According to r2SCAN, TaSn$_{2}$ (P6$_{4}$22) has a ΔH$_{f}$ of 0.1 eV atom⁻¹.

At the vdW-DF2 level, Pb2LaNbO6 (C2/m) shows a ΔH$_{f}$ of -2.6 eV atom⁻¹.

According to LAK, Nb$_{3}$Co$_{2}$PtSi$_{3}$ (P3m1) (remark: doubtful: it includes the strain energy of another functional's geometry) has a ΔH$_{f}$ of -0.2 eV atom⁻¹.

At the r2SCAN+SOC level, Hf6ScGaN (P3m1) (remark: doubtful: it includes the strain energy of another functional's geometry) shows a ΔH$_{f}$ of -0.5 eV atom⁻¹.

According to PET-OMat-S+D3(BJ) (machine-learned potential), Mg$_{2}$HgZn$_{2}$S$_{5}$ (I$\bar{4}$m2) has a ΔH$_{f}$ of -1.0 eV atom⁻¹.

At the PBEsol level, Y2MnNi4As3 (P-4m2) shows a ΔH$_{f}$ of -0.8 eV atom⁻¹.

According to MACE-MPA-0 (machine-learned potential), SrPbSn$_{2}$O$_{6}$ (P4$_{2}$/mcm) has a ΔH$_{f}$ of -2.0 eV atom⁻¹.

According to LDA, Pt$_{2}$NbS$_{6}$ (C2/m) (remark: doubtful: it includes the strain energy of another functional's geometry) has a ΔH$_{f}$ of -0.7 eV atom⁻¹.

At the GAM level, Ta3Cu5 (P4/mmm) (remark: doubtful: it includes the strain energy of another functional's geometry) shows a ΔH$_{f}$ of 0.2 eV atom⁻¹.

According to LDA, IrRhSn4 (P4/mmm) (remark: doubtful: it includes the strain energy of another functional's geometry) has a ΔH$_{f}$ of -0.4 eV atom⁻¹.

At the PBEsol level, HfTa$_{3}$SiC$_{2}$ (Cmcm) shows a ΔH$_{f}$ of -0.7 eV atom⁻¹.

At the LDA level, PdAuAl$_{2}$ (P$\bar{3}$m1) shows a ΔH$_{f}$ of -0.5 eV atom⁻¹.

According to r2SCAN, Hf$_{3}$BN$_{2}$ (Immm) has a ΔH$_{f}$ of -1.6 eV atom⁻¹.

According to PET-MAD-S 1.6 (machine-learned potential), Ga$_{5}$AlN$_{2}$Sb$_{4}$ (P3m1) has a ΔH$_{f}$ of 0.1 eV atom⁻¹.

According to HSE06, Sc$_{6}$IrCo$_{5}$ (Cmmm) (remark: doubtful: it includes the strain energy of another functional's geometry) has a ΔH$_{f}$ of -0.6 eV atom⁻¹.

At the TM level, Ta$_{2}$Rh$_{3}$ (I4/mmm) (remark: doubtful: it includes the strain energy of another functional's geometry) shows a ΔH$_{f}$ of -0.4 eV atom⁻¹.

According to PBEsol, Ba$_{2}$AlSnAs (P2$_{1}$/m) has a ΔH$_{f}$ of -0.7 eV atom⁻¹.

At the BEEF-vdW level, TiW$_{2}$Al$_{5}$ (P4/mmm) shows a ΔH$_{f}$ of -0.2 eV atom⁻¹.

According to PBEsol, Na$_{2}$Al$_{2}$SeS$_{3}$ (C2) has a ΔH$_{f}$ of -1.2 eV atom⁻¹.

According to r2SCAN+D3(BJ), BaSbTe2F (P21/c) has a ΔH$_{f}$ of -1.7 eV atom⁻¹.

At the PBEsol level, W$_{5}$S$_{8}$ (C2/m) shows a ΔH$_{f}$ of -0.6 eV atom⁻¹.

At the SCAN+rVV10 level, Co3Pt2Al3 (R-3m) (remark: doubtful: it includes the strain energy of another functional's geometry) shows a ΔH$_{f}$ of -0.5 eV atom⁻¹.

According to r2SCAN, Ba$_{3}$SrSi$_{2}$O$_{8}$ (Amm2) has a ΔH$_{f}$ of -3.0 eV atom⁻¹.

According to rev-vdW-DF2, Zr$_{4}$SnS$_{10}$ (C2/m) has a ΔH$_{f}$ of -1.4 eV atom⁻¹.